Simulation summary

[r2SCAN ΔSCF on r2SCAN+rVV10 geometries] p(2×2) asymmetric-dimer reconstruction of clean Ge(100), Cl atom (bonded to Ge of the surface) of reacted Si2Cl6 (split into Cl5Si2 (on Ge) and Cl (on Ge)), surface coverage 0.78 nm⁻² (remark: not checked against measurements; other products may be lower): Cl 2p3/2 BE shift (reference: Cl attached to Si in Si2Cl6 vapor) = -3.35 eV, initial-state contribution to the Cl 2p3/2 core-level shift relative to Cl bonded to Si in gas-phase Si2Cl6 = -1.19 eV, core-hole screening part of the Cl 2p3/2 CLS relative to Cl bonded to Si in an isolated Si2Cl6 molecule = -2.16 eV
[harmonic transition-state theory on rev-vdW-DF2] the reaction Ni(CH2CHCH2)(Cp)* → Ni(CH2CHCH2)* + (Cp)* on Si-terminated NiSi2(111) precovered with 5.2 I per nm², 1.15 nm² cell (remark: this method missed its lab check on clean surfaces' barriers; any barrier to entering the layer is left out; DFT didn't follow the whole path; may be too fast, as any rise to the separated fragments isn't counted): common logarithm of the reaction probability per surface collision from the gas phase at 300 °C, layer blocking not included = -5.7
[rev-vdW-DF2] Rh substituting for one Ta atom at a depth of 0.8 Å in Si-terminated TaSi2(10-12) (remark: this method missed its lab check on pure metals): substitution energy of Rh for Ta relative to bulk Rh and bulk Ta = -0.32 eV, impurity segregation energy, E(this site) − E(same site type 4.2 Å deep) = -1.23 eV
[PW6B95-D3(BJ)//ωB97X-D3(BJ)] the reactant complex of the gas-phase protolysis ZrCl4 + CH3C(O)OH → Zr(CH3C(O)O)Cl3 + HCl, singlet (remark: not checked against measurements): H(298 K) − ΣH(free reactants, 298 K) = -80.1 kJ/mol
[DD-r2SCAN] cubic yttrium sesquioxide, point defect Fe_Y, on Y bonded to 6 O at 2.28 Å on average, magnetization 5 μB per cell at charge 0 and 4 μB per cell at charge -1 (remark: such values missed their lab check): reorganization energy in charge state 0, from the optimized geometry of charge state -1 = 1.33 eV, electron–phonon coupling strength (Huang–Rhys factor) in charge state 0, from the geometry of charge state -1 = 24, accepting-mode phonon energy ħΩ for charge state 0, along the 0/-1 configuration coordinate = 51 meV, reorganization energy in charge state -1, from the optimized geometry of charge state 0 = 1.31 eV, electron–phonon coupling strength (Huang–Rhys factor) in charge state -1, from the geometry of charge state 0 = 26, accepting-mode phonon energy ħΩ for charge state -1, along the 0/-1 configuration coordinate = 45 meV
[r2SCAN on HSE06 geometries] 4H-carborundum, B_C-Ga_Si associate, 4H polytype, charge -1, spin 1/2, on the hexagonal site of Si and the quasi-cubic site of C, about Cs symmetry, nucleus: C with 4 Si at 1.88 to 1.90 Å, 2.99 Å from the atom with the most spin (remark: in a test radical the isotropic part was over 25% off the all-electron value): isotropic HFCC for ¹³C = 15.4 MHz, dipolar ¹³C hyperfine coupling constant T (A∥ = a_iso + 2T) = 3.79 MHz
[r²SCAN] InGaZnO4 (amorphous, low density, 4.75 g/cm³), O atom (bonded to 1 In, 1 Ga and 1 Zn; 3.77 Å from the defect) at an O vacancy holding two H (charge 0; as two H on metals; the missing O was bonded to 1 In and 3 Zn; nearest metals Zn at 1.8 Å, In at 1.9 Å, Zn at 2.0 Å, Zn at 3.2 Å and Zn at 3.2 Å) (remark: such values missed their lab check; a learned potential made the glass; includes a lasting rearrangement of the glass): ¹⁷O QCC (C_Q) = 3.80 MHz, electric-field-gradient (EFG) asymmetry η = 0.37
[r2SCAN with half a core hole] a-InGaO (In:Ga = 2:1), O atom (neighbours Ga at 1.86 Å (which has 3 O), In at 2.06 Å (5 O), In at 2.11 Å (5 O); 2.39 Å from the defect) at an O vacancy (charge 0; the missing O was bonded to 2 In and 1 Ga; nearest metals Ga at 1.6 Å, In at 1.9 Å, In at 2.6 Å, Ga at 3.1 Å and In at 3.6 Å), spectral broadening 1 eV, measured ZnO peak used as the energy calibration standard (remark: not checked against measurements; a learned potential made the glass): oxygen K-edge photoabsorption cross section at peak 1 of 3 = 0.79 Mb, X-ray absorption cross-section σ at the 2nd of 3 O K-edge peaks = 1.05 Mb, O K-edge XAS peak height (absolute cross section, 3rd of 3 peaks) = 0.40 Mb
[ωB97X-D3(BJ)] gas-phase oxidative addition Rh(C2H4)2(acac) + HI → RhH(C2H4)2(acac)I, acac: acetylacetonate: entropy of the singlet transition state relative to the separated reactants at 298 K and 1 bar = -153.3 J/(mol K), ZPE(TS) − ΣZPE(isolated reactants) for the singlet path = 6.2 kJ/mol
[r²SCAN] cubic aluminium arsenide (space group F-43m, cubic), Zn_i at the 90° As-core Shockley partial, Burgers vector 1/6⟨112⟩, line along ⟨110⟩, glide plane (111), core structure: glide set, with the double-period reconstruction, one defect per 16.1 Å of line: nearest-neighbor distance of Zn in bulk, q = +2 = 2.49 angstrom, Löwdin charge of Zn in the bulk, charge state +2 = 1.39 e
[HSE] zircon-type hafnium(IV) silicate, Si_Hf-V_Hf associate, charge -1, spin 1/2, about C1 symmetry, nucleus: O with 1 Si at 1.63 Å and 2 Hf at 2.11 to 2.32 Å, 2.78 Å from the atom with the most spin: oxygen-17 hyperfine interaction tensor eigenvalue closest to zero = -0.28 MHz, ¹⁷O principal hyperfine coupling constant (middle by magnitude) = -0.41 MHz, ¹⁷O principal hyperfine coupling constant (largest in magnitude) = -14.9 MHz, core-polarization contribution to the ¹⁷O isotropic hyperfine coupling constant = 3.77 MHz
[rev-vdW-DF2] O adsorbed on Ru(10-10), least strongly bound atom of the O adlayer (14.4 nm⁻², 10 per cell), lowest-energy site, other adatoms remaining on the surface (remark: metastable, as a structure with a displaced host atom lies lower): maximal host-lattice displacement u_max produced jointly by all O atoms in the cell = 0.65 angstrom, total strain energy of the substrate in the simulation cell, arising from all its O atoms = 2.00 eV